Simulation summary

Si₂H₆(ad) → SiH₃SiH₂(ad) + H(ad) on RuSi(110) (CsCl prototype, Ru/Si-terminated) with PF₃ precoverage 3.1 nm⁻², lateral cell area: 0.97 nm²
functional: RPBE//rev-vdW-DF2
remark: not checked against measurements; an adsorbate has partly split; it may split as it lands
reaction energy (each species adsorbed separately): -0.21 eV

OH-terminated α-cristobalite SiO₂(101) with 4.9 single Si-OH groups per nm², those unreacted O-H bonds that were held in place (5 per cell) around the step O-H* + RuCp2 → O-Ru(C5H5)* + CpH, A_cell = 1.6 nm²
functional: finite-field PBEsol
remark: not checked against measurements; the product may have lower forms; each bond is taken as a local mode
summed infrared intensity of their stretches (after the step, field normal to the surface): 22 km/mol